When SnTe (space group R3m) is calculated with the study of doping limits (r2SCAN+rVV10, against HSE06's band edges), the VBM-referenced Fermi energy at the hole-doping limit is -0.83 eV and the depth of the n-type pinning level below the bottom of the conduction band is 0.36 eV. When HfSnO4 (space group P2/c) is calculated with the study of doping limits (r2SCAN, against HSE06's band edges), the VBM-referenced Fermi energy at the hole-doping limit is 1.08 eV and the depth of the n-type pinning level below the bottom of the conduction band is 0.32 eV. When Ir4Ge5 (space group P-4c2) is calculated with the study of doping limits (r2SCAN, against HSE06's band edges), the VBM-referenced Fermi energy at the hole-doping limit is -0.39 eV. We ran the study of doping limits (r2SCAN, against HSE06's band edges) on chalcopyrite ZnSnP2 (space group I-42d) and found that its VBM-referenced Fermi energy at the hole-doping limit is 0.00 eV and its depth of the n-type pinning level below the bottom of the conduction band is 0.19 eV. When LiGe2N3 (space group Imm2) is calculated with the study of doping limits (r2SCAN, against HSE06's band edges), the VBM-referenced Fermi energy at the hole-doping limit is 0.52 eV and the depth of the n-type pinning level below the bottom of the conduction band is 0.11 eV. We ran the study of doping limits (r2SCAN+rVV10, against HSE06's band edges) on double perovskite Sr2MgTeO6 (space group I4/m) and found that its VBM-referenced Fermi energy at the hole-doping limit is 0.71 eV. We ran the study of doping limits (r2SCAN+rVV10, against HSE06's band edges) on Bi2TeO6 (space group Cmce) and found that its VBM-referenced Fermi energy at the hole-doping limit is 1.50 eV. We ran the study of doping limits (r2SCAN, against HSE06's band edges) on Zn2GeSe4 (space group I-4) and found that its VBM-referenced Fermi energy at the hole-doping limit is 0.36 eV, its depth of the n-type pinning level below the bottom of the conduction band is 0.23 eV and its lower of the n-type and p-type doping limits is 0.23 eV. We ran the study of doping limits (r2SCAN+rVV10, against HSE06's band edges) on In2GeTe (space group P-4m2) and found that its VBM-referenced Fermi energy at the hole-doping limit is 0.22 eV, its depth of the n-type pinning level below the bottom of the conduction band is -0.37 eV and its lower of the n-type and p-type doping limits is -0.37 eV. When CuHg2AlTe4 (space group I-4) is calculated with the study of doping limits (r2SCAN+rVV10, against HSE06's band edges), the VBM-referenced Fermi energy at the hole-doping limit is 0.04 eV and the depth of the n-type pinning level below the bottom of the conduction band is 0.35 eV. We ran the study of doping limits (r2SCAN, against HSE06's band edges) on SrGeSe2 (space group P21/c) and found that its VBM-referenced Fermi energy at the hole-doping limit is -0.03 eV and its depth of the n-type pinning level below the bottom of the conduction band is 0.672 eV. We ran the study of doping limits (r2SCAN, against HSE06's band edges) on Nd2MgZrO6 (space group P21/c) and found that its VBM-referenced Fermi energy at the hole-doping limit is 2.01 eV and its depth of the n-type pinning level below the bottom of the conduction band is 0.93 eV. When BaZnF4 (space group Cmc21) is calculated with the study of doping limits (r2SCAN, against HSE06's band edges), the VBM-referenced Fermi energy at the hole-doping limit is 0.10 eV. When Cd2TeSe (space group I-42d) is calculated with the study of doping limits (r2SCAN, against HSE06's band edges), the VBM-referenced Fermi energy at the hole-doping limit is -0.15 eV and the depth of the n-type pinning level below the bottom of the conduction band is -0.723 eV. We ran the study of doping limits (r2SCAN, against HSE06's band edges) on PrBO3 (space group Pnma) and found that its VBM-referenced Fermi energy at the hole-doping limit is 0.85 eV. When GaAl3P4 (space group P-43m) is calculated with the study of doping limits (r2SCAN, against HSE06's band edges), the VBM-referenced Fermi energy at the hole-doping limit is -0.13 eV and the depth of the n-type pinning level below the bottom of the conduction band is -0.66 eV. When Be2SnSiP4 (space group I-4) is calculated with the study of doping limits (r2SCAN, against HSE06's band edges), the VBM-referenced Fermi energy at the hole-doping limit is -0.05 eV and the depth of the n-type pinning level below the bottom of the conduction band is 0.00 eV. We ran the study of doping limits (r2SCAN, against HSE06's band edges) on 3C-SiC (space group F-43m) and found that its VBM-referenced Fermi energy at the hole-doping limit is -0.60 eV and its depth of the n-type pinning level below the bottom of the conduction band is -2.34 eV. When HgZn3Se4 (space group P-43m) is calculated with the study of doping limits (r2SCAN, against HSE06's band edges), the VBM-referenced Fermi energy at the hole-doping limit is -0.24 eV and the depth of the n-type pinning level below the bottom of the conduction band is -0.06 eV. When GeI2F2 (space group C2/c) is calculated with the study of doping limits (r2SCAN+rVV10, against HSE06's band edges), the VBM-referenced Fermi energy at the hole-doping limit is 0.22 eV. We ran the study of doping limits (r2SCAN+rVV10, against HSE06's band edges) on CuHgInTe3 (space group C2221) and found that its VBM-referenced Fermi energy at the hole-doping limit is -0.04 eV, its depth of the n-type pinning level below the bottom of the conduction band is 0.20 eV and its lower of the n-type and p-type doping limits is -0.04 eV. We ran the study of doping limits (r2SCAN, against HSE06's band edges) on CdZn3O4 (space group Pmn21) and found that its VBM-referenced Fermi energy at the hole-doping limit is 0.14 eV, its depth of the n-type pinning level below the bottom of the conduction band is -1.73 eV and its lower of the n-type and p-type doping limits is -1.73 eV. We ran the study of doping limits (r2SCAN, against HSE06's band edges) on MgGa2SiN4 (space group Pmn21) and found that its VBM-referenced Fermi energy at the hole-doping limit is 1.66 eV and its depth of the n-type pinning level below the bottom of the conduction band is 0.66 eV. When ZrSe2 (space group P-3m1) is calculated with the study of doping limits (r2SCAN+rVV10, against HSE06's band edges), the VBM-referenced Fermi energy at the hole-doping limit is 0.04 eV and the depth of the n-type pinning level below the bottom of the conduction band is -1.07 eV.